H_i close to the Si(001)–Si<sub>3</sub>N<sub>4</sub> boundary (amorphous Si<sub>3</sub>N<sub>4</sub> layer, 1.5 Å away from interface 1, bonded to 1 nitrogen when the charge is +1 and to 1 silicon when it is -1) was studied in HSE06 (remark: one site in one model; shallow levels aren't counted), where its energetically favored charge state with E<sub>F</sub> at the VBM of silicon equals 1 e and its q at E<sub>F</sub> = E<sub>CBM</sub> of Si equals -1 e.
V_O near an interface of HfO<sub>2</sub>/SiO<sub>2</sub>/Si(001) (in amorphous HfO<sub>2</sub>, 2.7 Å from the first SiO<sub>2</sub>/HfO<sub>2</sub> interface (interface 2), site coordinated by 3 Hf) was studied in HSE06 (remark: one site in one model; shallow levels aren't counted; a lower structure may be missing), where its energetically favored charge state with E<sub>F</sub> at the VBM of silicon equals 2 e and its q at E<sub>F</sub> = E<sub>CBM</sub> of Si equals 0.00 e.
Within r²SCAN, In on Si's site near the interface of SiO2 on Si(001) (d<sub>int</sub> = 3.6 Å (in Si, from interface #1)) (remark: one site in one model; shallow levels aren't counted) is found to have an energetically favored charge state with E<sub>F</sub> at the VBM of silicon of 0.00 e and a q at E<sub>F</sub> = E<sub>CBM</sub> of Si of -1 e.
Within TASK, the H interstitial near the interfaces of a Hf<sub>0.5</sub>Zr<sub>0.5</sub>O<sub>2</sub>/SiO<sub>2</sub>/Si(001) gate stack (0.3 Å into the amorphous SiO2 from interface 4, the lower (001) face of Si against SiO2, bonded to 1 O at charge +1, bonded to 1 Si at charge -1) (remark: one site in one model; shallow levels aren't counted; its depth differs with its charge) is found to have an energetically favored charge state with E<sub>F</sub> at the VBM of silicon of 1 e and a q at E<sub>F</sub> = E<sub>CBM</sub> of Si of -1 e.